DFT results

r2SCAN+rVV10 gives the etch step HF(g) → F (on 1 Zr) + H (on 1 O) (HF splitting its H-F bond, starting over Zr and O) on fluorinated monoclinic ZrO2(001), with 7.5 bridging F per nm² (1.07 nm² cell) (remark: not checked against measurements; no saddle was found) a forward barrier from the starting geometry of the path of 0.00 eV.
r2SCAN+rVV10//rev-vdW-DF2 predicts that Ni(CH3N(CH3)CH2CHN(CH3)CH3)Cl2* → NiCl2* + CH3N(CH3)CH2CHN(CH3)CH3* on the Al/Ni-terminated NiAl(110) surface (remark: the same calculation in rev-vdW-DF2 missed its lab check) has an E_TS − E_IS, with the adsorbed reactant as initial state of 0.52 eV.
DD-r2SCAN predicts that the Al–Cu complex (Al_Si–Cu_i) in α-quartz silicon dioxide (in its lowest form at each charge) (remark: not checked against measurements) has an Ω_rel at q = 0 of 20.9 Å^3, a strain derivative of the formation energy in charge state 0 under tensile biaxial strain in the (001) plane of -103 meV/%, a strain derivative of the defect formation energy for uniaxial stress along [100] (tensile strain positive), charge state 0, minimum over defect orientations of -55 meV/% and a maximum ∂E_form/∂ε over orientations, uniaxial tension along [100] with lateral relaxation, charge state 0 of -31 meV/%.
r2SCAN+rVV10 predicts that an α-In2Se3-type monolayer of In2Se2Te (Se-In-Se-In-Te from the bottom) (the polar form is the one with its fourfold metal below, lowest form kept from a search in a 1×1 cell, on the polar form's lattice, space group P3m1) (remark: not checked against measurements; rough, as the gap is nearly or fully closed; only roughly relaxed, and may have returned to the polar or another known form) has a ΔE_tot w.r.t. the polar polymorph of 8.00 meV per 5-atom cell, a magnitude of the vacuum-level difference across it of 0.95 V and a separation of the two outermost atomic planes of 6.88 angstrom.
rev-vdW-DF2 on r2SCAN+rVV10 geometries predicts that one triplet O2 molecule in amorphous Al2O3 (at one cell's bottleneck, centred 1.63 Å from the nearest atom of the undisturbed glass, closest contact O to Al 2.02 Å) (remark: not checked against measurements; a learned potential made the glass; bonds of the glass change; the search can miss sites where the gas takes an electron or reacts; for the intact gas, which may also react with the glass; what the saddle joins is unconfirmed; the gas is partly an ion, which semilocal DFT favours; some of the gas's spin passes to the glass; the barrier is only a lower bound for its path; a lower path may be missing; the top is approximate, as no saddle converged) has an overall permeation barrier along the optimal minimum-energy path (MEP) through the glass, referenced to the isolated gas species of 4.17 eV and a diffusion activation energy E_D (maximum along the most favourable pathway through the glass, measured from the most stable site) of 3.42 eV.
r2SCAN+rVV10 gives an isolated slab with 6 metal-atom layers built from bulk ferroelectric Pca21 Hf0.5Zr0.5O2 in the (001) orientation (polar axis c, Hf and Zr in alternate planes, with 3 H2O taken up on each face per 26 Å² cell, faces named by its polarization as cut) (remark: not checked against measurements; the film left that phase as it relaxed, and what it became depends on the search) a mean bond length of oxygen with 3 cation neighbours on the positively polarised face of 2.08 angstrom and a mean Bader charge of 3-coordinate oxygen at the positively polarised face of -1.29 e.
DFT-PBEsol gives a single Ru adatom on Co-substituted Ta(110) (Co in 1/4 of the top layer) (remark: the same calculation in r2SCAN+rVV10 missed its lab check on metal adatoms; the adatom is metastable, as it's lower once it enters or rearranges the surface; it's partly embedded in the top layer; the added element's arrangement is assumed) a ΔE_ads from the free atom (negative = exothermic) of -7.595 eV.
LAK with a full core hole on r2SCAN geometries predicts that an O atom (neighbours Ga at 1.84 Å (which has 4 O), Ga at 2.08 Å (5 O), In at 2.18 Å (6 O)) in amorphous InGaZnO_x (In/Ga/Zn molar ratio 1/3/2) (defect-free, quenched sample 6, 1 eV broadening, energy scale calibrated to ZnO's measured peak) (remark: not checked against measurements; a learned potential made the glass) has a σ_abs at the only O K-edge peak of 1.18 Mb.
LAK with a full core hole on r2SCAN geometries predicts that an O atom (neighbours Ga at 1.81 Å (which has 4 O), Zn at 1.89 Å (4 O), Ga at 1.90 Å (3 O); 2.96 Å from the defect) at an O vacancy (charge 0; the missing O was bonded to 1 Ga and 2 Zn; nearest metals Ga at 1.5 Å, Zn at 1.8 Å, Zn at 2.1 Å, Ga at 2.8 Å and Ga at 3.3 Å) in amorphous GaZnO_x (Ga/Zn = 1/1) (1 eV broadening, energy scale calibrated to ZnO's measured peak) (remark: such values missed their lab check; a learned potential made the glass) has an O K-edge absorption onset at a cross section of 0.25 Mb of 532.12 eV, a centroid energy of the O K-edge absorption spectrum between 528 and 548 eV of 538.80 eV, an energy of the 1st of 3 peaks in the oxygen K-edge X-ray absorption spectrum of 535.4 eV, an absorption peak position E_peak at the O K edge (peak 2 of 3) of 539.2 eV and an energy of the 3rd of 3 peaks in the O K-edge XAS spectrum of 546.3 eV.
DFT (r2SCAN) gives Cl trapped at a vacancy of Si in WSi2 [I4/mmm] (Cl next to 5 W and 5 Si, including the vacancy's formation, Cl taken from Cl2 gas, removed Si referred to the pure element) (remark: not checked against measurements; vacancy energies converge slowly with the cell's size in this crystal) an E_sol (no ZPE) of 4.14 eV and a ZPE-corrected solution energy of 4.17 eV.
DD-r2SCAN + one-dimensional multiphonon theory with HSE06 coupling predicts that the O–vacancy complex (OC–VC) in 4H-silicon carbide (on the hexagonal site of C and the quasi-cubic site of C, net spin 1 μB at charge +1 and 0 μB at charge 0) (remark: other routes probably dominate; such values missed their lab check badly, and real capture can be far faster) has a direct multiphonon-emission cross section for conduction-band electron capture at 300 K, q = +1 of 8.9e-20 cm².
r2SCAN on r2SCAN+rVV10 geometries predicts that intact adsorbed SO2 on bare, unpassivated (001) surface of the C54 polymorph of TiSi2 (coverage 0.64 per nm²) (remark: the thin slab distorts; the surface is metastable, as it has a lower form; at best metastable, as a reacted form is lower) has a work function (WF) of the surface with the adsorbed species of 3.94 eV.
DFT (LDA) gives (Sr, Nb) co-doped monoclinic HfO2 (P21/c) with 3.12% Sr and 6.25% Nb on the cation sites (stress-free, one quasi-random Hf29Nb2SrO64 cell) a one third of the trace of the static dielectric tensor at fixed strain of 18.5, a smallest eigenvalue of the static ε_r tensor at zero strain change of 14.8, a middle eigenvalue of the static dielectric tensor at fixed strain of 19.4 and a highest principal static k value at fixed strain of 21.4.
DFT (r2SCAN) predicts that a Cr-on-Dy substitution (CrDy) in C-type dysprosia (on the 8a site with 6 O neighbours at a mean 2.28 Å) has a number of unpaired spins in the +3 charge state (4f electrons not counted) of 0.0, a number of unpaired spins in the +2 charge state (4f electrons not counted) of 1, a number of unpaired spins in the +1 charge state (4f electrons not counted) of 2, a number of unpaired spins in the 0 charge state (4f electrons not counted) of 3 and a number of unpaired spins in the -1 charge state (4f electrons not counted) of 4.
r2SCAN ΔSCF on r2SCAN+rVV10 geometries predicts that a Si atom (bonded to 2 H and 2 I, and to N of the surface) of intact adsorbed SiH2I2 on clean, distorted cubic TaN(100) surface (coverage 0.65 per nm²) (remark: its lab check passed, but had no case like this; the thin slab distorts; the surface is metastable, as it has a lower form; the slab is probably too thin, so it may be 0.4 eV off; at best metastable, as a reacted form is lower) has a Si 2p3/2 BE (vs. E_F, one-point calibration to experiment) of 101.84 eV.
DFT-PBEsol predicts that interphase-boundary diffusion of Mn along the coincidence-matched Cu(111)/Ti(0001) interface (matched at 4:3 surface cells, rotated by 30°, Ti strained by -0.6% and -0.6%) (remark: the same calculation in r2SCAN missed its lab check; an idealized interface) has a segregation energy referenced to the solute's lowest-energy site in bulk Cu (negative values favor segregation) of -0.11 eV.
HSE06 on r2SCAN geometries predicts that a recoiling Te atom in Sb2Te3 (tetradymite structure, bonded to 6 Sb, 140-atom cell at 0 K, at r2SCAN+rVV10's lattice, kicked along [0.61 -1 0.39 -0.08], 37° from pointing at a bonded neighbour, on a line that passes 1.6 Å from the Te atom 4.0 Å ahead, one trajectory after a recoil of 20.6 eV) (remark: not checked against measurements) has a maximum potential energy along the trajectory relative to the perfect crystal of 14.25 eV.
DFT (r2SCAN) predicts that a vacancy of Ga next to interstitial F in wurtzite GaN [P63mc] (net spin 1 μB at charge +1 and 2 μB at charge 0) (remark: the spin is unsure; may be a broken-symmetry spin state; the same atoms are lower as another defect; such barriers missed their lab check, and real ones can be far lower) has a classical e⁻ capture barrier (CCD curve crossing, q_initial = +1) of 2.09 eV, a Marcus activation energy for electron capture by the defect in charge state +1 of 1.74 eV, a classical barrier for hole capture at charge state 0 (configuration-coordinate diagram) of 0.02 eV and a Marcus-theory energy barrier to hole capture, initial charge 0 of 0.02 eV.
r2SCAN with semicore states gives an O atom (bonded to 4 In at 2.09 to 2.33 Å) in amorphous In-Ga-Zn oxide (In:Ga:Zn = 10:1:1) (defect-free, quenched sample 5) (remark: such values missed their lab check; a learned potential made the glass) a NQCC C_Q for ¹⁷O of -2.26 MHz.
DFT (r2SCAN) gives an O atom (bonded to 4 In; 2.81 Å from the defect) at interstitial H (charge +1; as a hydroxyl; nearest metals Zn at 2.5 Å, Zn at 2.5 Å, In at 2.7 Å, In at 2.7 Å and In at 2.8 Å) in amorphous InZnO_x (In/Zn = 5/1) (remark: such values missed their lab check; a learned potential made the glass) a NQCC C_Q for ¹⁷O of 3.04 MHz and a quadrupole asymmetry parameter η of 0.54.
HSE06 ΔSCF on r2SCAN+rVV10 geometries gives a C atom (bonded to 3 H and N; one of 8 alike) of intact adsorbed Hf(NMe2)4 on AlN(10-10) (clean surface) (coverage 0.59 per nm²) (remark: not checked against measurements; partly dissociated, with a bond stretched by over 18%) a carbon 1s core-electron binding-energy shift relative to C bonded to 3 H and N in gaseous Hf(NMe2)4, averaged over 8 such atoms of 0.10 eV.
HSE06 on r2SCAN geometries predicts that an O atom (bonded to 3 In and 1 Zn; 3.24 Å from the defect) at interstitial H (charge -1; as a hydroxyl; nearest metals Zn at 2.4 Å, In at 2.7 Å, In at 3.1 Å, Ga at 3.1 Å and Ga at 3.2 Å) in amorphous InGaZnO_x (In/Ga/Zn molar ratio 4/1/1) (remark: such values missed their lab check; a learned potential made the glass; it may ionize in a larger cell; metals trap two of the electrons, and in HSE06 such forms are almost never as stable as charge +1; includes a lasting rearrangement of the glass) has a NQCC C_Q for ¹⁷O of -2.54 MHz.
ωB97M-V/SMD//B3LYP-D4 gives Ge-Ge bond cleavage in Ge(OH)3-GeH3 (a cluster model of germanium) by NH2O⁻ in aqueous solution (3 further explicit waters, etchant at 1 mol/L, associative path) (remark: this method missed its lab check) an electronic energy of the pre-reaction complex with respect to the separated reactants of -71.5 kJ mol⁻¹, a ΔE_elec of TS1 (Ge-O formation) vs. separated reactants of -55.2 kJ mol⁻¹, a relative electronic energy of the first intermediate (adduct, separated reactants = 0) of -73.8 kJ mol⁻¹, an electronic energy of TS2 (Ge–Ge bond cleavage) relative to separated reactants of 0.8 kJ mol⁻¹, an electronic energy of IM2 (bond cleaved, new group attached to the centre) with respect to the isolated reactants of -8.8 kJ mol⁻¹ and an electronic energy ΔE of the third TS (transfer of H) measured from the isolated reactants of 26.0 kJ mol⁻¹.
DFT (r2SCAN) predicts that the Cd–H complex (Cd_In–H_i) in InP (indium(III) phosphide) (charge 0, C3v symmetry, atom: the defect's H, with 1 P and 1 Cd as neighbours) has a P–H–Cd bond angle of 180 degrees.
PBE0-D3(BJ) on r2SCAN+rVV10 geometries gives the reaction Ge-O + CH3OH → Ge-OCH3 + H-O of one molecule with one Ge-O bond in GeO2 glass (at one 1.76 Å bond picked as typical, with the attacked Ge bonded to 4 O, and the leaving O to 2 Ge at an angle of 116° to the bond) (remark: barely checked against measurements; a learned potential made the glass; probably about 0.2 eV too low, to judge by coupled cluster on molecules; the highest of 2 saddles; a higher saddle may lie on the way) a TS energy (relative to the isolated molecule and bare glass) of 1.10 eV and a transition-state energy above the molecule's lowest state beside the bond of 0.94 eV.
PBE0-D3(BJ)/SMD//B3LYP-D4 gives the reaction HCl + Al(OH)2(NHAlCl2(H2O))(H2O) → Al(OH)2(NH2)(H2O) + AlCl3(H2O) in water (undissociated molecules at 1 mol/L in pure water, no explicit solvent) (remark: checked against only a few measurements) a Δ_rG(25 °C) of -50.6 kJ mol⁻¹.
r2SCAN+rVV10 predicts that a neutral As atom on Si's site in clean Si(001)-2×1, strained by +1.5% in its plane (2.44 nm² cell) (remark: a carrier lies partly on the slab's underside; the reference's carrier lies at the surface, so it depends on that one's depth) has a mean length of the As atom's bonds to the host (in the sixth atomic layer) of 2.44 Å and a mean length of the As atom's bonds to the host (in the ninth atomic layer) of 2.44 Å.
r2SCAN molecular dynamics gives the recoil ejection of MoO from the surface of single-layer MoS2 in which S has been replaced by O at a density of 0.7 per square nanometre (kick along the outward normal to the group MoO as a whole with ligands that it shared with its neighbours, which has 5 Mo-S and 2 O-Mo bonds to the surface and whose Mo lies 1.63 Å below the highest atom, 1.40 nm² cell at 0 K) (remark: not checked against measurements; it probably has to squeeze past another atom; the threshold for a recoil of one of its atoms alone could be quite different) a threshold energy for recoil ejection of 18.7 eV and a ratio of the recoil energy threshold to the removal energy with atoms held fixed of 1.23.
DFT-PBEsol gives the band of the bend of OH bonded to Ga and In (mixed with the Si-O stretch of O bonded to Ga and Si; the higher in wavenumber of 2 such; one mode per cell) at the reacting site after the step O-SiH2(NHtBu)* + H2O → O-SiH2(OH)* + tBuNH2 (earlier: SiH2(NHtBu)2 binds at O-H and loses NHtBu as tBuNH2) on amorphous InGaZnO4 surface with 6.9 OH groups per nm² (1.2 nm² cell) (remark: not checked against measurements; one small patch, and a learned potential made the glass; the product may have lower forms; rough, from few k-points) an infrared intensity per cell, sum of the two in-plane polarizations of 480 km/mol.
hybrid DFT (HSE06) predicts that a Mo-on-Ti substitution (MoTi) in tetragonal STO (charge +1, spin 1/2, about C1 symmetry, nucleus: O with 1 Ti at 1.91 Å, 1 Mo at 2.02 Å and 2 Sr at 2.71 to 2.74 Å, 2.02 Å from the atom with the most spin) (remark: some of the distortion may be the host's own) has a ¹⁷O principal hyperfine coupling constant (smallest in magnitude) of 5.83 MHz, an intermediate-magnitude principal value of the ¹⁷O hyperfine tensor of 6.94 MHz, a largest-magnitude principal value of the ¹⁷O hyperfine tensor of -7.30 MHz and a core spin-polarisation contribution to A_iso(¹⁷O) of 2.51 MHz.
rev-vdW-DF2 gives the Al(CH3)2Cl/CoAl(110) adsorption system (Al/Co-terminated, 6.6 CO/nm² preadsorbed) (0.91 nm² cell) (remark: this method missed its lab check on clean surfaces; an adsorbed state may be short-lived; it may split as it lands; it binds differently on the clean surface) an adsorption energy difference from the bare surface (positive if weaker) of 0.52 eV.
LAK on r2SCAN geometries predicts that an O atom (bonded to 3 In and 1 Zn at 2.00 to 2.32 Å) in amorphous InGaZnO_x (In/Ga/Zn molar ratio 5/1/3) (defect-free, quenched sample 6) (remark: such values missed their lab check; a learned potential made the glass) has a NQCC C_Q for ¹⁷O of 1.78 MHz.